Computed values

When Mg2Ti (P-3m1) is calculated with r²SCAN, the density of states at the Fermi energy is 0.53 per eV per atom.
When intermetallic Hf2CrRh (No. 123) is calculated with r²SCAN (remark: metallic, and in good metals electrons carry most of the heat), the Pugh's ratio B/G is 2.11, the vl is 4.58 km/s, the shear sound velocity is 2.46 km/s, the mean sound speed is 2.75 km/s, the Debye temp. is 319 K and the minimum lattice thermal conductivity is 0.80 W/mK.
We ran r2SCAN+U on sodium calcium neptunium bromide (NaCaNpBr6) (No. 163) and found that its abs(CQ) for Ca is 0.412 MHz, its position of the highest-frequency peak in the calcium NQR spectrum is 0.088 MHz, its principal component of the electric field gradient at the bromine site is -9.53 ×10²¹ V/m², its EFG asymmetry (Br) is 0.47, its abs(CQ) for Br is 71.2 MHz and its position of the highest-frequency peak in the bromine NQR spectrum is 36.9 MHz.
When Ba2Ca6Ir (Fm-3m) is calculated with r²SCAN, the reflectance dip wavelength is 410 nm and the dip reflectance is 41 %.
We ran r2SCAN+rVV10 on C7H8BrCuNO (No. 2) and found that its hole effective mass mh* at 2° from the (100) normal is 13 m₀ and its effective mass of holes at 4° to the b-axis is 45 m₀.
When Sr2Cu2US5 (C2/m) is calculated with r²SCAN, the absolute local spin moment on U including SOC is 1.80 μB and the net spin moment μS from a spin-orbit calculation is 1.90 μB per formula unit.
When bismuth scandium oxide (BiScO3) (No. 62) is calculated with r²SCAN, the C11 is 259 GPa, the C12 is 109 GPa, the C13 is 115 GPa, the C22 is 251 GPa, the C23 is 113 GPa and the C33 is 257 GPa.
When α-BaAlF5 is calculated with r²SCAN, the electron effective mass along the a axis is 0.49 m₀, the electron mass parallel to the b-axis is 0.51 m₀ and the electron effective mass along c is 0.52 m₀.
When CuCoIrS4 (Imma) is calculated with r²SCAN, the small-sphere absorption in water over the 400–700 nm range is 12 μm²/μm³ and the small-sphere absorption in water over the 700–1350 nm range is 5.7 μm²/μm³.
When strontium palladium indium germanide (Sr2Pd4In3Ge) (No. 115) is calculated with r²SCAN, the absorptive part of the interband relative permittivity at 3 eV is 4.9 and the absorptive part of the interband relative permittivity at 5 eV is 5.1.
We ran r2SCAN+rVV10 shifted to the HSE06 gap on thallium silver tin bromide (TlAg2SnBr8) (No. 2) and found that its refractive index n for 589 nm light polarised nearly perpendicular to (010) is 1.06, its n(589 nm) at 6° from the a axis is 2.26 and its principal refractive index at 589 nm (axis inclined 6° to c) is 2.41.
We ran r2SCAN+rVV10 on sodium promethium actinium sulfide (Na3Pm2AcS6) (No. 12) and found that its density of states effective mass for electrons is 1.1 m₀, its effective density of states in the conduction band at room temperature is 2.7e+19 cm^-3, its E_CB2 − E_CB1 is 0.46 eV, its hole effective mass is 1.5 m₀, its DOS effective mass m*_DOS (holes) is 4.3 m₀ and its effective valence band density of states (300 K) is 2.2e+20 cm^-3.
We ran r²SCAN on intermetallic Ca2ZnGa3 (No. 69) and found that its reflectivity at 450 nm is 49 %, its reflectivity at 550 nm is 67 %, its reflectivity at 633 nm is 70 % and its reflectivity at 650 nm is 69 %.
We ran r²SCAN on K5ClF4 (No. 166) and found that its density of states effective mass for electrons is 0.56 m₀, its effective density of states in the conduction band at room temperature is 1e+19 cm^-3, its E_CB2 − E_CB1 is 0.52 eV, its hole effective mass is 3.8 m₀, its DOS effective mass m*_DOS (holes) is 5.7 m₀ and its effective valence band density of states (300 K) is 3.4e+20 cm^-3.
We ran r²SCAN on calcium ruthenium rhodium boride (CaRuRhB2) (No. 119) and found that its average Bader charge of Ca is 1.45 e, its average Bader charge of Ru is -0.44 e, its average Bader charge of Rh is -0.58 e and its average Bader charge of B is -0.22 e.
When intermetallic LiRh4In3 (No. 139) is calculated with r²SCAN, the average Bader charge of Li is 0.86 e, the average Bader charge of Rh is -0.70 e and the average Bader charge of In is 0.64 e.
We ran r²SCAN on intermetallic Hf3Pd (No. 63) and found that its principal component of the electric field gradient at the palladium site is 13.5 ×10²¹ V/m², its EFG asymmetry (Pd) is 0.26, its abs(CQ) for Pd is 215 MHz and its position of the highest-frequency peak in the palladium NQR spectrum is 63.8 MHz.
We ran r2SCAN+rVV10 on C22H28CoN2O10 (No. 2) and found that its effective mass of holes in the a direction is 13 m₀.
We ran r2SCAN+rVV10 on cesium ruthenium oxide (Cs2RuO3) (No. 190) and found that its density of states effective mass for electrons is 44 m₀, its effective density of states in the conduction band at room temperature is 7.4e+21 cm^-3, its energy distance to the next-lowest conduction band with the same spin orientation is 0.00 eV, its DOS effective mass m*_DOS (holes) is 48 m₀, its effective valence band density of states (300 K) is 8.4e+21 cm^-3 and its energy separation to the next valence band of the same spin is 0.00 eV.
When Sr2Cu2CoO2S2 (I4/mmm) is calculated with r²SCAN, the per-atom electron population of the occupied S(3p) states is 5.2 and the S 3p-band center vs. VBM (occupied states) is -3.91 eV.
We ran r2SCAN + SOC on K3Mg(CO3)(PO4) (No. 59) and found that its spin splitting ΔEVB is 0.00 meV, its VB spin-splitting coefficient α is 0.00 eV Å, its spin-orbit-induced spin splitting in the conduction band is 0.00 meV and its linear spin-splitting coefficient of the conduction band is 0.00 eV Å.
We ran r²SCAN on intermetallic MgPd9In2 (No. 123) and found that its absorptive part of the interband relative permittivity at 3 eV is 9.4 and its absorptive part of the interband relative permittivity at 5 eV is 5.0.
When strontium silver indium germanide (Sr2Ag3In4Ge) (No. 115) is calculated with r²SCAN, the N_4d(EF) of Sr in states/(eV·Sr atom) is 0.44, the N_4d(EF) of Ag in states/(eV·Ag atom) is 0.057, the N_5s(EF) of In in states/(eV·In atom) is 0.055, the N_5p(EF) of In in states/(eV·In atom) is 0.49, the N_4s(EF) of Ge in states/(eV·Ge atom) is 0.078 and the N_4p(EF) of Ge in states/(eV·Ge atom) is 0.30.
We ran HSE06 on Y2W2O7(TeO3)2 (No. 2) and found that its computed band gap is 4.46 eV.